First-principles data

compound & space group & case & functional & remark & result & measured \\
\hline
Al6PAs5 & R3 & - & hybrid DFT (HSE06) & - & formation energy per atom -0.65 eV per atom & - \\
calcium osmium fluoride (CaOsF6) & R-3m & - & PBEsol+SOC & - & highest spin moment of any atom 1.138 μB; highest atom-resolved orbital moment mL in absolute value 0.497 μB & - \\
Hf2NbSe3Te3 & P3m1 & - & MS-PBEl & - & density of states within about 0.2 eV of the Fermi energy 0.424 states/eV per atom & - \\
CoNi4Cu3 intermetallic & Cmm2 & - & PET-OMat-S (machine-learned potential) & - & Voigt–Reuss–Hill shear modulus 75.46 GPa; Hill-averaged Young's modulus 198.6 GPa; Poisson's ratio (Hill) 0.316; polycrystalline longitudinal elastic wave velocity vl 5.566 km/s; transverse sound velocity vt of the polycrystalline aggregate 2.888 km/s; Debye temperature derived from elastic moduli 431.3 K & - \\
Ta5Al intermetallic & Cmmm & ε_[010] = +2.25%, uniaxial & EAM (force field) & doubtful: it relaxed to a cell whose proportions differ from the given one's by over 8% & volume per atom 18.3 Å3/atom & - \\
TaW2S6 & Cm & - & rev-vdW-DF2 & - & volume per atom 18.2 Å3/atom & - \\
strontium gold copper phosphide (Sr2AuCuP2) & P-6m2 & - & HISS & - & Voigt–Reuss–Hill shear modulus 47.56 GPa; Hill-averaged Young's modulus 116.7 GPa; elastic stiffness constant C11 166.8 GPa; elastic stiffness constant C12 51.87 GPa; elastic stiffness constant C13 31.31 GPa; elastic stiffness constant C33 102.3 GPa & - \\
Er2Pt2In intermetallic & P4/mbm & - & DFT (PBEsol) & - & density of states within about 0.2 eV of the Fermi energy 2.681 states/eV per atom; spin polarisation near the Fermi level -72.61 %; highest spin moment of any atom 2.560 μB & - \\
Ni3Zn2PtCu9 intermetallic & Cm & - & PET-OMat-S (machine-learned potential) & without LO-TO splitting & top zone-centre optical mode 258 cm⁻¹ & - \\
Ti3Pt & Pm-3n & - & LAK & - & formation energy per atom -0.66 eV per atom & - \\
molybdenum vanadium sulfide (Mo3VS8) & P-6m2 & - & MS-B86bl & - & calculated bandgap 0.00 eV & - \\
uranium iron silicide (UFe4Si4) & I4/m & biaxially strained by +2.4% in the (001) plane & MS0 & not the ground state & density of states within about 0.2 eV of the Fermi energy 0.706 states/eV per atom; spin polarisation near the Fermi level 43.74 %; highest spin moment of any atom 2.188 μB & - \\
magnesium molybdenum sulfide (MgMo5S8) & F-43m & - & DFT (r2SCAN) & - & volume per atom 18.5 Å3/atom & - \\
strontium gallium arsenide (Sr3Ga2As4) & C2/m & - & DFT (r2SCAN) & - & lattice constant a 14.25 Å; b-axis lattice constant 4.249 Å; c 10.22 Å; crystallographic density Dx 4.723 g/cm^3; mean nearest-neighbor separation 2.650 Å; ∠(a, c) of the conventional cell 127.1 ° & Sr3Ga2As4 (C2/c): density 4.847 g/cm³ (single crystal, 200 K, calculated from X-ray cell) \\
tungsten manganese aluminum boride (WMn2AlB4) & Pmmm & lattice parameters set to CrMn2AlB4 values & PBEsol+DMFT & - & long-time d-shell moment in the paramagnet (maximum over sites) 0.764 μB; largest instantaneous d-electron local moment 1.954 μB; effective mass enhancement 1.986 & - \\
ordered HgS0.125Se0.875 & P3m1 & - & AM05 & - & calculated bandgap 0.00 eV & - \\
chromium silver oxide (Cr3AgO8) & C2/m & - & DFT (r2SCAN) & - & highest spin moment of any atom 2.631 μB; median of the energy distribution of optical transitions 3.347 eV & - \\
TaCoCu2Al4 intermetallic & P4/mmm & - & DFT (r2SCAN) & doubtful & highest spin moment of any atom 1.282 μB & - \\
beryllium cadmium sulfide (BeCd4S5) & I-4 & biaxially strained by +2.25% in the (001) plane & DFT (r2SCAN) & - & volume per atom 23.0 Å3/atom & - \\
LuSeH & P-6m2 & - & DFT (r2SCAN) & - & calculated smallest direct gap 2.252 eV & - \\
rubidium potassium silver phosphide (RbKAgP) & P2_1/m & - & TPSSh & - & calculated bandgap 1.78 eV & - \\
Mg2RhAl3 & R-3m & at 10 GPa & DFT (r2SCAN) & - & lattice constant a 5.110 Å; c 12.18 Å; crystallographic density Dx 4.205 g/cm^3; mean nearest-neighbor separation 2.641 Å; shortest Al–neighbor distance in the first coordination shell 2.509 Å; longest Al bond length in the first coordination shell 2.991 Å & - \\
CuZnHgBSe4 & I-4 & - & mBEEF & - & directional harmonic mean hole mass ⟨1/mh*⟩⁻¹ 0.266 m_0 & - \\
CoVAl intermetallic & I4mm & - & DFT (PBEsol) & - & crystallographic density Dx 6.246 g/cm^3; mean nearest-neighbor separation 2.450 Å; lattice constant a 2.745 Å; c 9.655 Å; average distance from the V site to its 14 nearest neighbors 2.697 Å & - \\
magnesium manganese oxide (Mg3MnO4) & Pmmm & - & DFT-LDA & - & total magnetic moment per atom 0.00 μB per atom & - \\
Nb4Au intermetallic & Fmmm & - & DFT (r2SCAN) & - & density of states within about 0.2 eV of the Fermi energy 0.881 states/eV per atom & - \\
barium tin oxide (Ba3Sn2O7) & Cmmm & - & DFT (r2SCAN) & - & formation energy per atom -2.51 eV per atom & - \\
Al2Te3 & I41md & +3.6% uniaxial strain along [110] & CHGNet 0.3.0+D3(BJ) (machine-learned potential) & - & total energy per atom referenced to zero strain 0.998 meV/atom; stress along the uniaxial loading direction (positive for tension) 0.384 GPa & - \\
manganese bromide (MnBr2) & P4/nbm & - & hybrid DFT (HSE06) & doubtful: differences from other cells or methods may come from unequal k-meshes, smearings or other settings & highest spin moment of any atom 4.727 μB & MnBr2 (trigonal, P-3m1): ordered moment 5 μB (for Mn, 1.35 K) \\
Na2ScSbSe4 & P2/m & - & DFT-LDA & - & calculated smallest direct gap 1.216 eV & - \\
Mn4Fe3Ni intermetallic & P-4m2 & - & OFR2 & doubtful & density of states within about 0.2 eV of the Fermi energy 0.672 states/eV per atom; spin polarisation near the Fermi level -14.98 %; highest spin moment of any atom 2.554 μB & - \\
C8H18N4O6 & P2_1/c & at p = 2 GPa & DD-PBE0 & - & calculated smallest direct gap 7.037 eV & - \\